Relaxed structures from a DFT study of interstitial H near the interface of HfO2 on Ge(001)

They can include metastable forms and reference structures, such as a clean host or a free molecule. Learned potentials proposed many of the starting structures, and made any amorphous part.

A periodic cell (Ge176H9Hf74O172, charge +1), relaxed in HSE06:
431
Lattice="11.3521 11.3521 0 -11.3521 11.3521 0 -0.0988 -0.4446 27.7928" pbc="T T T"
Ge -0.304 8.82 0.435
Ge -0.286 20.176 0.419
Ge 0.453 2.507 0.537
Ge -3.185 5.539 0.511
Ge -5.468 7.977 0.484
Ge 5.898 7.987 0.487
Ge 0.406 13.825 0.486
Ge -3.167 16.898 0.51
Ge -8.658 11.412 0.594
Ge -2.602 11.351 0.648
Ge 2.7 11.414 0.59
Ge 3.351 5.034 0.728
Ge 8.759 11.358 0.667
Ge -6.216 14.613 0.674
Ge 5.124 14.614 0.664
Ge 3.328 16.39 0.666
Ge -1.532 7.044 1.685
Ge -4.258 9.81 1.713
Ge 7.1 9.818 1.725
Ge -1.513 18.401 1.665
Ge 1.313 9.917 1.933
Ge -7.132 12.743 1.938
Ge 4.222 12.742 1.935
Ge 4.244 18.271 1.95
Ge 1.306 21.272 1.942
Ge -1.236 1.425 2.044
Ge 1.533 4.107 2.032
Ge 4.266 6.934 1.967
Ge -1.247 12.759 2.037
Ge -4.38 15.481 2.039
Ge 1.498 15.454 1.956
Ge 6.956 15.476 2.038
Ge -0.043 16.974 3.148
Ge -0.048 5.627 3.171
Ge -5.671 11.237 3.204
Ge 5.682 11.243 3.208
Ge -2.847 19.783 3.247
Ge 2.787 19.782 3.248
Ge -2.833 2.769 3.346
Ge -2.864 8.432 3.255
Ge 2.787 8.43 3.252
Ge -2.83 14.112 3.344
Ge -11.325 11.279 3.497
Ge 0.019 11.268 3.489
Ge -8.518 14.025 3.501
Ge 2.807 14.04 3.458
Ge -5.674 16.968 3.476
Ge 5.661 16.967 3.467
Ge -1.426 4.241 4.714
Ge 1.377 6.995 4.663
Ge -7.109 9.849 4.671
Ge 4.243 9.853 4.672
Ge -4.249 12.624 4.688
Ge 7.104 12.627 4.69
Ge -1.422 15.593 4.702
Ge 1.375 18.341 4.652
Ge -4.252 7.062 4.778
Ge 7.115 7.068 4.779
Ge -1.465 9.812 4.756
Ge -7.096 15.505 4.825
Ge 4.235 15.501 4.806
Ge -1.462 21.171 4.754
Ge -9.925 12.667 4.918
Ge 1.423 12.671 4.895
Ge 2.791 5.598 6.135
Ge -0.016 8.391 6.133
Ge 5.697 14.062 6.139
Ge 2.788 16.95 6.13
Ge -0.013 19.743 6.126
Ge -0.033 2.802 6.191
Ge -2.833 5.633 6.176
Ge -5.706 8.462 6.158
Ge 5.65 8.464 6.155
Ge -8.471 11.222 6.219
Ge -2.867 11.25 6.16
Ge 2.876 11.231 6.21
Ge 8.487 11.253 6.16
Ge -5.643 14.058 6.151
Ge -0.033 14.152 6.181
Ge -2.825 16.983 6.173
Ge -4.258 4.162 7.548
Ge -7.148 7.017 7.546
Ge 4.209 7.02 7.545
Ge -1.458 1.342 7.572
Ge 1.411 4.206 7.596
Ge -1.411 7.019 7.612
Ge 1.405 9.8 7.56
Ge -4.275 9.86 7.59
Ge 7.079 9.863 7.589
Ge -7.052 12.674 7.607
Ge -1.457 12.694 7.568
Ge 4.297 12.676 7.602
Ge -4.249 15.515 7.552
Ge 1.411 15.556 7.591
Ge -1.407 18.372 7.609
Ge 1.405 21.146 7.564
Ge -5.718 5.579 8.939
Ge 5.637 5.579 8.938
Ge -0.019 -0.111 8.953
Ge -2.843 2.781 9.002
Ge 2.85 2.766 8.982
Ge 0 5.599 9.028
Ge -8.556 8.396 9.013
Ge 2.796 8.398 9.008
Ge -2.83 8.466 9.01
Ge 8.524 8.469 9.007
Ge -0.02 11.242 8.951
Ge -5.659 11.256 9.037
Ge 5.691 11.259 9.033
Ge -2.838 14.133 9.005
Ge 2.851 14.119 8.98
Ge 0.004 16.952 9.025
Ge 1.406 1.315 10.328
Ge -4.287 7.007 10.322
Ge 7.066 7.009 10.319
Ge 1.407 12.666 10.325
Ge -1.384 4.159 10.431
Ge 4.237 4.203 10.434
Ge -7.126 9.826 10.386
Ge 4.227 9.825 10.381
Ge -4.236 12.7 10.419
Ge 7.114 12.702 10.417
Ge -1.379 15.513 10.429
Ge 4.237 15.555 10.436
Ge 1.37 7.023 10.479
Ge -1.401 9.872 10.474
Ge 9.951 9.873 10.476
Ge 1.37 18.374 10.48
Ge -2.823 5.663 11.735
Ge -2.818 17.021 11.729
Ge 0.035 2.669 11.819
Ge -5.721 8.372 11.758
Ge 5.631 8.373 11.756
Ge -8.556 11.266 11.758
Ge 2.796 11.262 11.752
Ge 0.039 14.023 11.815
Ge -5.676 14.101 11.811
Ge 5.676 14.101 11.813
Ge 2.749 5.567 11.883
Ge -2.774 11.364 11.879
Ge 8.575 11.367 11.878
Ge 2.75 16.92 11.884
Ge 0.001 8.457 11.966
Ge 0.002 19.81 11.967
Ge -4.076 4.082 13.109
Ge -4.303 9.901 13.064
Ge 7.047 9.902 13.062
Ge -4.072 15.438 13.095
Ge -7.155 6.977 13.242
Ge 4.198 6.975 13.241
Ge -7.191 12.718 13.167
Ge 4.159 12.713 13.16
Ge 1.328 4.132 13.302
Ge -1.458 6.996 13.337
Ge -9.886 9.923 13.336
Ge 1.467 9.92 13.332
Ge 1.328 15.484 13.3
Ge -1.457 18.351 13.337
Ge -1.32 1.34 13.413
Ge -1.315 12.692 13.408
Ge -5.443 5.636 14.295
Ge -5.434 16.991 14.288
Ge -5.849 11.165 14.426
Ge 5.496 11.16 14.425
Ge -0.544 5.086 14.526
Ge -3.161 8.357 14.54
Ge 8.193 8.363 14.539
Ge -0.545 16.438 14.521
Ge -2.256 3.291 14.587
Ge -8.176 8.736 14.631
Ge 3.169 8.727 14.633
Ge -2.257 14.644 14.571
Ge 2.611 2.53 14.692
O -4.569 7.206 14.693
O 6.781 7.215 14.685
Ge 2.614 13.882 14.681
Ge 0.255 0.076 14.908
Ge 0.259 11.427 14.902
O -6.985 10.007 15.215
O 4.356 10.005 15.213
O 1.47 1.326 15.516
O 1.476 12.678 15.512
H -5.031 11.819 15.556
H 6.313 11.813 15.555
H -0.099 16.689 15.949
O -5.489 5.189 16.003
H -0.097 5.344 15.954
O -5.473 16.541 15.994
O 3.507 14.186 16.127
O -8.759 8.45 16.232
O 2.58 8.439 16.232
O -3.356 8.8 16.245
O 7.989 8.812 16.242
O -7.867 14.181 16.152
O -2.693 3.019 16.278
O -0.46 10.762 16.323
O 10.889 10.769 16.333
O -2.704 14.372 16.259
O 2.999 5.619 16.389
O 2.998 16.975 16.364
O -2.891 5.93 16.681
O -2.888 17.293 16.663
Hf -4.779 7.104 16.844
Hf 6.572 7.111 16.836
O 0.003 7.884 17.018
O 0.016 19.244 17.006
O -6.383 8.082 17.166
O 4.965 8.085 17.151
O -7.038 11.889 17.338
O 4.309 11.885 17.329
Hf 1.811 6.887 17.438
Hf -3.888 15.531 17.444
Hf 1.819 18.244 17.424
Hf -3.881 4.174 17.468
Hf 4.007 9.807 17.544
O -9.282 10.646 17.537
O 2.066 10.637 17.533
O -3.284 11.841 17.496
O 8.068 11.844 17.509
O -5.6 14.377 17.507
O 5.76 14.372 17.506
Hf 3.952 4.381 17.578
Hf -7.341 9.809 17.55
Hf 3.958 15.736 17.552
Hf -8.943 12.656 17.712
Hf 2.401 12.65 17.704
O 0.241 5.623 17.93
O 0.246 16.978 17.907
Hf 0.233 9.69 18.038
Hf 6.188 12.448 17.96
Hf -5.156 12.455 17.964
Hf 0.237 21.044 18.039
O 2.179 3.319 18.145
O 2.186 14.669 18.115
Hf -1.538 6.699 18.182
Hf -3.196 9.807 18.153
Hf 8.158 9.811 18.159
O -5.261 10.285 18.209
O 6.085 10.282 18.213
Hf -1.531 18.052 18.163
O 5.812 5.624 18.343
O -5.53 5.617 18.35
Hf -1.642 1.539 18.54
O -3.775 7.704 18.52
O 7.57 7.713 18.513
Hf -1.641 12.888 18.522
O 0.478 1.201 18.58
O 0.476 12.551 18.567
O -1.515 8.603 18.809
O -1.51 10.879 18.848
O -1.517 19.959 18.778
O 2.767 5.66 18.923
O 1.833 8.31 18.902
O 9.839 10.885 18.875
O -3.055 16.606 18.945
O 2.779 17.016 18.894
O 1.841 19.667 18.894
O -0.911 3.462 18.992
O -3.047 5.25 18.971
O -3.334 14.064 18.95
O 8.02 14.067 18.975
O -0.913 14.815 18.96
Hf 0.881 4.269 19.314
Hf 0.884 15.615 19.285
O -7.415 9.87 19.563
O 3.927 9.863 19.559
O 2.861 12.469 19.744
O -8.481 12.479 19.758
Hf -4.593 6.438 19.919
O -5.617 12.326 19.86
O 5.723 12.326 19.856
O -7.118 15.112 19.886
O 4.228 15.116 19.866
Hf -4.593 17.796 19.908
O -3.614 10.177 20.129
O 0.578 10.209 20.056
O 7.73 10.184 20.138
O 0.589 21.562 20.056
O -1.123 6.116 20.189
O -1.126 17.479 20.164
Hf -2.297 15.392 20.441
Hf -2.304 4.029 20.476
O -5.403 8.16 20.514
O 5.952 8.165 20.515
Hf 5.716 10.239 20.547
Hf 0.985 0.847 20.64
O -1.307 1.372 20.619
Hf -5.622 10.24 20.554
Hf 0.98 12.202 20.643
O -1.298 12.71 20.6
Hf -8.947 9.1 20.74
Hf 2.403 9.093 20.744
O 1.229 14.221 20.823
Hf 3.38 16.789 20.848
O 1.233 2.867 20.856
Hf 3.394 5.427 20.872
Hf -6.932 13.436 20.906
Hf 4.399 13.44 20.884
Hf -1.792 10.414 20.964
Hf 9.545 10.428 20.986
O 1.231 16.79 21.006
O 1.231 5.435 21.052
O -3.534 5.438 21.328
O 3.337 7.353 21.341
O -3.506 16.813 21.307
O 3.334 18.712 21.336
O -6.004 5.784 21.473
O 5.362 5.785 21.461
O -0.91 3.911 21.946
Hf -0.366 6.738 21.936
O -1.811 8.588 21.911
O -0.916 15.271 21.907
Hf -0.383 18.104 21.928
O -1.813 19.948 21.911
O -7.18 9.559 22.023
O 4.171 9.553 22.022
O -9.339 10.843 21.984
O 2.008 10.834 21.983
O -3.301 14.383 22.013
O -3.305 3.033 22.059
O 0.893 8.314 22.133
O 0.888 19.683 22.132
O -5.925 11.681 22.214
O 5.423 11.666 22.22
Hf -6.2 7.774 22.394
Hf 5.16 7.766 22.393
O -0.448 11.229 22.359
O 10.912 11.251 22.368
O -2.99 11.51 22.357
O 8.365 11.512 22.383
O -8.129 13.107 22.492
O 3.201 13.097 22.47
O -6.009 14.523 22.512
O 5.324 14.484 22.488
O 3.027 15.735 22.523
Hf 1.015 3.88 22.645
O 3.04 4.407 22.571
Hf 0.998 15.249 22.616
Hf -4.624 4.507 22.74
O -4.603 9.232 22.716
O 6.75 9.216 22.738
Hf -1.698 13.208 22.734
Hf -4.561 15.868 22.73
Hf -1.688 1.859 22.763
O -1.823 6.435 23.348
Hf -7.702 11.225 23.284
Hf 3.636 11.228 23.278
O -4.592 6.727 23.37
O 6.754 6.699 23.366
Hf 0.598 9.882 23.44
O 0.326 13.426 23.405
O -1.821 17.793 23.354
Hf 0.605 21.241 23.439
O 0.34 2.084 23.468
O 0.643 17.085 23.507
O 0.623 5.718 23.578
Hf -2.971 8.22 23.626
Hf 8.381 8.199 23.644
Hf 6.796 11.142 23.724
Hf -4.551 11.162 23.727
Hf -7.466 14.551 23.992
Hf 3.841 14.557 23.961
O -6.762 7.499 24.325
O 4.603 7.498 24.326
O -8.919 9.882 24.3
O 2.433 9.868 24.298
O -1.862 3.374 24.444
O -1.013 9.054 24.44
O -1.862 14.755 24.412
O -1.009 20.417 24.433
O -6.352 10.429 24.608
O 4.988 10.423 24.618
O -2.067 12.329 24.614
O 9.309 12.319 24.644
O 1.919 3.689 24.685
O -3.982 4.59 24.693
O 1.864 15.052 24.66
O -4.024 15.92 24.704
O 4.894 16.087 24.741
O 6.721 12.948 24.768
O -4.641 12.969 24.754
O 4.792 4.749 24.889
O -3.371 9.886 24.874
O 7.979 9.885 24.89
O -8.234 12.748 24.928
O 3.1 12.756 24.904
Hf -2.078 5.348 24.995
O 0.29 11.211 25.123
Hf -2.012 16.732 25.064
O -11.055 11.22 25.163
Hf 1.125 13.079 25.233
Hf 1.165 1.711 25.282
Hf -5.293 6.323 25.273
Hf 6.064 6.305 25.286
Hf 1.612 5.7 25.401
Hf 1.439 17.089 25.434
O -3.215 6.993 25.459
Hf 3.71 8.908 25.548
O -3.237 18.357 25.457
Hf -7.686 8.878 25.558
Hf -1.632 10.629 25.582
Hf 9.726 10.603 25.593
Hf -3.103 13.766 25.641
O 2.219 7.504 25.661
Hf 8.245 13.714 25.674
O 2.176 18.884 25.681
O -0.37 17.088 26.134
O -0.295 5.367 26.211
H -0.265 4.463 26.605
O -6.119 7.825 26.646
O -0.048 2.644 26.717
O 5.243 7.83 26.651
O -0.171 13.809 26.655
O -2.732 4.125 26.935
H 0.243 7.954 26.913
O -2.748 15.482 26.929
O 2.584 16.321 26.913
H 0.292 19.376 26.899
O 2.517 4.972 27.006
O -2.847 11.919 26.985
O 8.519 11.942 27.008
H -5.867 13.782 27.046
H 5.501 13.776 27.044
O 3.375 9.949 27.234
O -7.978 9.96 27.232
O -4.655 6.072 27.603
O -1.498 9.751 27.576
O 9.849 9.76 27.588
O -9.802 12.24 27.587
O 1.566 12.234 27.59
O -4.647 17.431 27.619

A periodic cell (Ge176H9Hf74O172, net moment 1 μB), relaxed in HSE06:
431
Lattice="11.3521 11.3521 0 -11.3521 11.3521 0 -0.0988 -0.4446 27.7928" pbc="T T T"
H 0.558 5.404 0.381
Ge -0.316 8.823 0.432
Ge -0.242 20.145 0.436
Ge 0.311 2.437 0.453
Ge -3.153 5.551 0.519
Ge -5.45 7.981 0.488
Ge 5.895 7.966 0.487
Ge 0.424 13.822 0.497
Ge -3.151 16.894 0.519
Ge 3.412 5.032 0.578
Ge -8.67 11.439 0.576
Ge -2.608 11.367 0.647
Ge 2.706 11.401 0.607
Ge 8.79 11.292 0.666
Ge -6.183 14.597 0.665
Ge 5.132 14.607 0.665
Ge 3.338 16.381 0.681
Ge 1.201 4.471 1.469
Ge -1.543 7.072 1.721
Ge -4.271 9.835 1.714
Ge 7.105 9.791 1.722
Ge -1.497 18.391 1.676
Ge 4.245 6.911 1.943
Ge 1.3 9.912 1.938
Ge 4.228 12.738 1.942
Ge -7.147 12.76 1.924
Ge 4.259 18.271 1.95
Ge 1.325 21.28 1.948
Ge -1.244 12.763 2.04
Ge 1.511 15.447 1.973
Ge -4.374 15.487 2.047
Ge 6.969 15.476 2.029
Ge -1.25 1.369 2.076
Ge -0.088 5.643 3.211
Ge 2.778 8.418 3.241
Ge 5.689 11.231 3.204
Ge -5.688 11.253 3.205
Ge -0.036 16.964 3.159
Ge 2.801 19.783 3.247
Ge -2.889 8.461 3.259
Ge -2.826 14.115 3.348
Ge 8.514 14.108 3.345
Ge -2.838 19.774 3.25
Ge -8.56 14.098 3.401
Ge 5.67 5.626 3.465
Ge -11.313 11.259 3.52
Ge 0.017 11.271 3.494
Ge 2.816 14.03 3.471
Ge 5.671 16.961 3.467
Ge -1.439 4.228 4.729
Ge 1.37 6.996 4.671
Ge 4.24 9.841 4.662
Ge -7.11 9.857 4.674
Ge -4.258 12.633 4.684
Ge 7.101 12.619 4.691
Ge -1.421 15.592 4.711
Ge 1.381 18.343 4.652
Ge 4.22 4.172 4.785
Ge -4.257 7.07 4.779
Ge 7.113 7.067 4.775
Ge -1.476 9.823 4.759
Ge 4.241 15.5 4.809
Ge -1.461 21.16 4.766
Ge -9.92 12.716 4.875
Ge 1.422 12.668 4.902
Ge 2.785 5.605 6.136
Ge -0.024 8.398 6.133
Ge -5.67 14.068 6.125
Ge 5.697 14.057 6.142
Ge 2.79 16.949 6.13
Ge -0.012 19.735 6.132
Ge -0.037 2.8 6.195
Ge -2.842 5.634 6.178
Ge -5.711 8.467 6.163
Ge 5.649 8.462 6.153
Ge -8.476 11.249 6.196
Ge 2.877 11.223 6.206
Ge 8.486 11.249 6.162
Ge -2.875 11.261 6.162
Ge -0.033 14.152 6.187
Ge -2.83 16.983 6.173
Ge -7.153 7.02 7.547
Ge 4.207 7.021 7.546
Ge -9.951 9.809 7.55
Ge -4.266 15.518 7.541
Ge -1.459 1.337 7.574
Ge -4.265 4.162 7.551
Ge 1.407 4.21 7.596
Ge -1.415 7.021 7.611
Ge 1.4 9.802 7.561
Ge -4.278 9.866 7.591
Ge 7.075 9.86 7.59
Ge -7.059 12.684 7.599
Ge -1.463 12.7 7.572
Ge 4.294 12.671 7.602
Ge 1.409 15.559 7.593
Ge -1.411 18.368 7.613
Ge -5.723 5.581 8.94
Ge 5.633 5.583 8.941
Ge -0.023 -0.113 8.954
Ge -2.845 2.781 9.001
Ge 2.846 2.771 8.981
Ge -0.002 5.603 9.028
Ge -8.562 8.405 9.005
Ge 2.793 8.4 9.008
Ge -2.831 8.472 9.008
Ge 8.521 8.466 9.009
Ge -0.023 11.246 8.952
Ge -5.666 11.264 9.032
Ge 5.689 11.257 9.034
Ge -2.851 14.138 9
Ge 2.847 14.117 8.978
Ge -0.001 16.951 9.03
Ge 1.403 1.316 10.325
Ge -4.29 7.011 10.316
Ge 7.063 7.009 10.324
Ge 1.402 12.671 10.328
Ge -1.386 4.16 10.428
Ge 4.233 4.206 10.437
Ge -7.131 9.829 10.38
Ge 4.223 9.826 10.384
Ge -4.241 12.706 10.418
Ge 7.113 12.7 10.418
Ge -1.39 15.514 10.432
Ge 4.23 15.555 10.434
Ge 1.368 7.026 10.479
Ge -1.402 9.875 10.476
Ge 9.948 9.87 10.477
Ge 1.365 18.38 10.479
Ge -2.824 5.669 11.727
Ge -2.826 17.02 11.739
Ge 0.033 2.671 11.815
Ge -5.723 8.375 11.752
Ge 5.628 8.374 11.76
Ge -8.562 11.264 11.752
Ge 2.793 11.267 11.754
Ge 0.031 14.025 11.82
Ge -5.681 14.104 11.814
Ge 5.671 14.101 11.809
Ge 2.746 5.571 11.885
Ge -2.778 11.369 11.878
Ge 8.574 11.364 11.881
Ge 2.744 16.922 11.881
Ge 0.001 8.461 11.968
Ge -0.004 19.811 11.972
Ge -4.08 4.088 13.094
Ge -4.306 9.902 13.06
Ge 7.046 9.902 13.069
Ge -4.083 15.441 13.11
Ge -7.155 6.976 13.234
Ge 4.193 6.98 13.246
Ge -7.199 12.715 13.159
Ge 4.156 12.718 13.163
Ge 1.323 4.134 13.299
Ge -1.459 6.997 13.334
Ge -9.89 9.927 13.337
Ge 1.466 9.927 13.335
Ge 1.324 15.487 13.303
Ge -1.463 18.352 13.345
Ge -1.319 1.341 13.41
Ge -1.321 12.694 13.415
Ge -5.442 5.638 14.291
Ge -5.45 16.991 14.305
Ge -5.854 11.166 14.421
Ge 5.5 11.17 14.43
Ge -0.551 5.085 14.523
Ge -3.162 8.357 14.535
Ge -0.548 16.439 14.528
Ge -2.266 3.293 14.57
Ge 8.184 8.358 14.551
Ge -8.178 8.732 14.621
Ge 3.175 8.74 14.634
Ge -2.264 14.646 14.584
Ge 2.611 2.534 14.681
O -4.571 7.209 14.686
O 6.777 7.207 14.703
Ge 2.611 13.884 14.689
Ge 0.256 0.082 14.914
Ge 0.258 11.432 14.909
O -6.986 10.003 15.205
O 4.366 10.011 15.218
O 1.471 1.336 15.515
H -5.033 11.821 15.547
O 1.471 12.684 15.514
H 6.318 11.827 15.556
O -5.484 5.186 15.995
H -0.103 5.339 15.951
O -5.497 16.542 16.01
H -0.102 16.69 15.957
O -7.824 14.199 16.106
O 3.509 14.184 16.13
O 2.588 8.45 16.23
O -3.352 8.802 16.237
O 2.592 19.785 16.216
O -2.721 3.017 16.251
O 7.989 8.802 16.254
O -0.457 10.766 16.33
O 10.885 10.773 16.336
O -2.706 14.374 16.27
O 2.995 5.626 16.356
O 3.001 16.964 16.362
O -2.89 5.929 16.667
O -2.895 17.279 16.684
Hf -4.774 7.105 16.842
Hf 6.57 7.104 16.861
O 0.018 7.889 17.005
O 0.023 19.234 17.003
O -6.385 8.075 17.151
O 4.962 8.08 17.166
O -7.043 11.888 17.329
O 4.321 11.893 17.349
Hf 1.819 6.891 17.424
Hf 1.821 18.234 17.42
Hf -3.889 4.17 17.457
Hf 3.96 4.384 17.543
Hf -7.336 9.802 17.541
O -9.281 10.635 17.505
O 2.077 10.644 17.534
O -3.268 11.846 17.502
O 8.083 11.833 17.515
O -5.593 14.368 17.506
O 5.755 14.369 17.509
Hf -3.887 15.521 17.475
Hf 4.02 9.813 17.558
Hf 3.961 15.734 17.559
Hf -8.951 12.639 17.723
Hf 2.414 12.652 17.731
O 0.244 5.622 17.905
O 0.245 16.975 17.922
Hf 0.244 9.69 18.041
Hf -5.155 12.44 17.953
Hf 6.206 12.45 17.985
Hf 0.246 21.035 18.034
O 2.184 3.313 18.092
Hf -3.184 9.812 18.149
O 2.19 14.671 18.122
Hf -1.534 6.698 18.169
Hf 8.16 9.803 18.171
O -5.252 10.281 18.168
O 6.092 10.285 18.199
Hf -1.536 18.038 18.179
O -5.531 5.619 18.343
O 5.817 5.618 18.357
O -3.771 7.705 18.514
O 7.567 7.705 18.535
Hf -1.633 12.891 18.545
O 0.469 1.2 18.576
Hf -1.636 1.526 18.551
O 0.482 12.564 18.582
O -1.51 8.607 18.776
O -1.513 19.951 18.764
O 2.782 5.66 18.885
O 1.844 8.312 18.897
O -1.501 10.883 18.872
O 9.84 10.874 18.912
O 2.786 17.011 18.898
O 1.87 19.663 18.873
O -0.921 3.463 18.967
O -3.055 5.247 18.956
O -3.337 14.06 18.974
O 8.011 14.056 18.958
O -0.924 14.823 18.981
O -3.062 16.601 18.978
Hf 0.886 4.249 19.273
Hf 0.881 15.604 19.297
O -7.397 9.872 19.551
O 3.94 9.867 19.573
O -8.494 12.461 19.747
O -5.62 12.311 19.847
O 2.872 12.473 19.763
Hf -4.59 6.438 19.918
O 5.731 12.316 19.877
O -7.131 15.108 19.855
O 4.24 15.111 19.883
Hf -4.599 17.782 19.938
O 0.612 10.219 20.048
O 0.653 21.568 20.019
O -3.618 10.181 20.119
O 7.712 10.177 20.143
O -1.133 6.137 20.163
O -1.145 17.482 20.179
Hf -2.303 4.04 20.458
O -5.397 8.16 20.509
O 5.951 8.158 20.536
Hf -2.322 15.378 20.482
O -1.306 1.384 20.631
Hf -5.617 10.238 20.57
Hf 5.714 10.237 20.586
O -1.299 12.724 20.617
Hf 0.974 0.839 20.669
Hf -8.929 9.102 20.723
Hf 2.404 9.1 20.748
Hf 0.987 12.202 20.667
O 1.229 2.866 20.813
Hf 3.382 5.432 20.839
O 1.238 14.222 20.833
Hf -6.944 13.43 20.872
Hf 4.419 13.443 20.914
Hf 3.389 16.788 20.851
O 1.232 5.431 20.988
Hf -1.808 10.425 20.984
Hf 9.513 10.427 21.012
O 1.229 16.788 21.011
O -3.517 5.452 21.322
O 3.328 7.355 21.34
O -3.556 16.767 21.346
O 3.343 18.709 21.328
O -5.995 5.783 21.471
O 5.337 5.782 21.478
O -0.915 3.952 21.919
Hf -0.373 6.752 21.921
O -1.813 8.593 21.897
O -0.91 15.27 21.916
Hf -0.377 18.091 21.927
O -1.828 19.944 21.903
O -3.302 3.039 22.035
O -7.172 9.558 22.01
O 4.171 9.553 22.042
O -9.334 10.833 21.984
O 2.019 10.842 21.996
O 0.889 8.334 22.127
O -3.3 14.374 22.079
O 0.893 19.661 22.089
O -5.926 11.675 22.213
O 5.429 11.676 22.247
O 10.921 11.198 22.338
Hf -6.192 7.774 22.393
Hf 5.145 7.758 22.409
O -0.436 11.228 22.356
O -2.984 11.511 22.362
O 8.358 11.522 22.392
O 3.024 4.375 22.514
O -8.143 13.094 22.462
O 3.209 13.107 22.486
O -6.025 14.467 22.459
O 5.341 14.492 22.526
O 3.032 15.75 22.536
Hf 0.998 3.895 22.602
Hf 1.006 15.248 22.626
O -4.603 9.248 22.706
O 6.745 9.222 22.749
Hf -1.686 13.213 22.75
Hf -1.713 1.866 22.752
Hf -4.587 4.518 22.756
Hf -4.631 15.841 22.795
Hf -7.7 11.219 23.285
Hf 3.644 11.238 23.302
O -1.821 17.796 23.344
O 0.343 2.047 23.355
O -1.793 6.456 23.358
O -4.58 6.746 23.352
O 6.764 6.707 23.373
O 0.353 13.415 23.397
Hf 0.625 21.203 23.416
O 0.695 5.752 23.488
Hf 0.605 9.886 23.451
O 0.631 17.078 23.527
Hf -2.965 8.221 23.632
Hf 8.382 8.2 23.639
Hf -4.553 11.174 23.733
Hf 6.792 11.148 23.774
Hf -7.509 14.54 23.933
Hf 3.85 14.583 23.982
O -6.742 7.504 24.325
O 4.598 7.495 24.343
O -8.884 9.814 24.253
O 2.442 9.881 24.312
O -1.826 3.395 24.424
O -1.018 9.08 24.431
O -1.785 14.761 24.436
O -0.99 20.379 24.419
O 4.969 4.727 24.596
O -6.346 10.444 24.616
O 5.001 10.449 24.641
O -2.064 12.343 24.619
O 9.437 12.291 24.626
O 1.845 3.677 24.651
O -3.975 4.647 24.683
O -4.629 12.99 24.746
O 1.863 15.056 24.666
O -3.94 15.898 24.747
O 6.888 12.932 24.828
O 4.878 16.099 24.786
O -3.375 9.901 24.875
O 8.017 9.889 24.887
O -8.282 12.735 24.889
O 3.113 12.77 24.923
Hf -1.969 16.738 25.05
Hf -2.005 5.391 25.054
O -10.988 11.146 25.115
O 0.292 11.221 25.133
Hf 1.094 1.696 25.195
Hf 1.135 13.083 25.238
Hf -5.255 6.326 25.27
Hf 6.098 6.309 25.278
Hf 1.486 5.741 25.397
O -3.211 7.036 25.455
Hf 1.449 17.082 25.452
O -3.229 18.357 25.455
Hf -7.67 8.869 25.56
Hf 3.674 8.875 25.571
Hf -1.637 10.641 25.584
Hf 9.781 10.574 25.586
Hf -3.094 13.808 25.63
O 2.169 7.548 25.693
Hf 8.443 13.682 25.734
O 2.2 18.868 25.705
O -0.316 5.699 26.101
O -0.354 17.104 26.161
O -0.348 2.285 26.603
O 5.252 7.816 26.649
O -6.105 7.832 26.655
O -0.14 13.818 26.669
O 2.838 4.982 26.76
O -2.71 4.139 26.943
H 0.246 7.978 26.916
O 2.567 16.295 26.937
H 0.367 19.344 26.933
O -2.85 11.937 26.988
O 8.568 11.865 27.008
H -5.81 13.77 27.041
H 5.495 13.765 27.046
O -2.707 15.468 26.964
O -8.002 9.979 27.214
O 3.397 9.937 27.26
O -4.628 6.083 27.616
O 9.895 9.712 27.591
O -1.509 9.765 27.583
O 1.575 12.222 27.607
O -9.804 12.277 27.591
O -4.639 17.414 27.617
